crystal	system	method	remark	result
otherwise H-covered Si(001)-2×1	band of the Si-H stretch of SiH bonded to B and two Si (one mode per cell) at the reacting site after the step BH3(g) → BH2* + H* (at the two atoms of one dimer (bare Si and bare Ge)), 2.4 nm² cell	rev-vdW-DF2	the product may have lower forms	wave number (harmonic) 2033 1/cm
a-SiO$_{2}$ terminated by OH at an areal density of 4.1 nm⁻²	band of the bend of OH bonded to Si (the 2nd highest in wavenumber of 3 such; one mode per cell) at the reacting site after the step O-H* + SiMe2(NMe2)2 → O-SiMe(NMe2)2* + CH4, supercell cross-section 1.5 nm²	r²SCAN+rVV10	such values missed their lab check in r2SCAN+rVV10; one small patch, and a learned potential made the glass; the product may have lower forms	wave number (harmonic) 1071 1/cm; ω$_{harm}$ (D in place of H) 797 1/cm